Calculated properties

Compound	Symmetry	Method	Formation enthalpy [eV/atom]
Mg2Cr2S5	C2/m	r2SCAN+rVV10	-1.31